Simulation summary

DD-PBE0 on HSE06 geometries gives Zn on C's site in C in Fd-3m (charge -1, spin 1/2, about C3v symmetry, nucleus: C with 4 C at 1.49 to 1.56 Å, 1.49 Å from the atom with the most spin, mean of 3 alike) an isotropic ¹³C hyperfine coupling constant of -14.7 MHz, a dipolar ¹³C hyperfine coupling constant T (A∥ = a_iso + 2T) of 1.50 MHz and an integrated spin magnetization in the atom's Voronoi volume of 0.003 electrons.
DD-PBE0 on HSE06 geometries gives the C_{i}-Sc_{Si} complex in 4H-SiC (4H polytype, charge -2, spin 1/2, on the quasi-cubic site of Si, about Cs symmetry, nucleus: C with 4 Si at 1.85 to 1.90 Å, 2.89 Å from the atom with the most spin, mean of 2 alike) an isotropic ¹³C hyperfine coupling constant of 9.89 MHz, a dipolar ¹³C hyperfine coupling constant T (A∥ = a_iso + 2T) of 1.16 MHz and an integrated spin magnetization in the atom's Voronoi volume of 0.011 electrons.